Computed values

F at the coincidence interface of Cu(111) with Ta-terminated WC-type TaN(0001), substituting on the most open Cu site, one solute atom per 0.66 nm², matched at 4:3 surface cells, rotated by 30°, TaN strained by -0.6% and -0.6%
functional: DFT-r2SCAN
remark: not checked against measurements; an idealized interface, with no sites tried inside the TaN; the two sides sheared, so it depends on the coverage
solute binding energy relative to a substitutional site in bulk Cu, negative if bound: -0.78 eV

amorphous In-Ga oxide (In:Ga = 1:5), O atom (bonded to 1 In and 2 Ga; 2.70 Å from the defect) at an O vacancy (charge +2; the missing O was bonded to 4 Ga; nearest metals Ga at 2.2 Å, Ga at 2.2 Å, Ga at 2.5 Å, Ga at 2.7 Å and Ga at 3.5 Å)
functional: HSE06 on r²SCAN geometries
remark: such values missed their lab check; a learned potential made the glass
C_Q (e²qQ/h) of ¹⁷O: 4.79 MHz

wz-AlN with a cation-site B concentration of 8.33%, cell and ions relaxed to zero stress, single Al<sub>44</sub>B<sub>4</sub>N<sub>48</sub> SQS cell
functional: r²SCAN+rVV10
V per cation: 19.91 Å3
lattice constant ratio (c/a): 1.603
mean dimensionless internal parameter, u: 0.3816

H impurity at the coincidence-matched Ru(0001)/Ta(110) (bcc) heterointerface, energetically preferred site, coverage of one solute per 0.76 nm², surface cells matched 6:5, misorientation 19.5°, Ta in-plane strains 0.2% and -1.8%
functional: DFT-r2SCAN
remark: an idealized interface, with no sites tried inside the Ta
r<sub>min</sub>(H–Ta) measured from the solute: 1.92 angstrom
q<sub>Bader</sub> of the H solute: -0.72 e
H solute Voronoi volume: 10.3 Å3

Mg<sub>2</sub>Rh (I4/mmm)
functional: DFT-HSE06
remark: not checked against measurements
Fermi surface area (both spin channels included): 23.3 Å⁻²
mean Fermi velocity v<sub>F</sub>: 9.76 ×10⁵ m/s
Fermi-level DOS per atom: 0.261 states/(eV atom)

vapor-phase conversion of MoI<sub>4</sub> and N<sub>2</sub>O to MoOI<sub>4</sub> and N<sub>2</sub> via oxygen transfer
functional: ωB97M-V//ωB97X-D3(BJ)
remark: this method missed its lab check on transition metals' reaction enthalpies
enthalpy change from reactants to products at 298 K: -234.8 kJ mol⁻¹
Gibbs free energy of reaction at 100 °C and 1 bar: -235.2 kJ mol⁻¹
Gibbs free energy of reaction at 200 °C and 1 bar: -235.8 kJ mol⁻¹
Gibbs free energy of reaction at 300 °C and 1 bar: -236.5 kJ mol⁻¹
Gibbs free energy of reaction at 400 °C and 1 bar: -237.3 kJ mol⁻¹

the aqueous cleavage of the Si-H bond of Si-H at a corner of a ten-atom cage cut from silicon and capped with H, as on a (111) face (a cluster model of silicon) by water, 3 further explicit waters, in pure water, associative path
functional: ωB97M-V/SMD//B3LYP-D4
remark: this method missed its lab check
gas-phase electronic component of the free-energy barrier at 25 °C: 145.0 kJ mol⁻¹
implicit-solvent correction to the activation free energy at 25 °C: -34.8 kJ mol⁻¹
vibrational zero-point term in the activation Gibbs energy at T = 25 °C: -9.0 kJ mol⁻¹
ΔH‡_thermal (25 °C, excl. ZPE): -1.3 kJ mol⁻¹
entropic contribution (−TΔS‡) to the Gibbs free energy of activation at 25 °C: 48.6 kJ mol⁻¹

clean molybdenum (110) surface, reaction nPrCOOH → C4H7O* + O* + H* (in which further bonds part too; nPrCOOH = butanoic acid), 1.12 nm² surface unit cell, gas-phase pressure of 10 Pa
functional: transition-state theory on optB88-vdW//r²SCAN+rVV10
remark: r2SCAN+rVV10 missed its lab check on sticking probabilities; other bonds change too
log k<sub>b</sub> (base 10, backward reaction, s⁻¹) at 250 °C: -15.5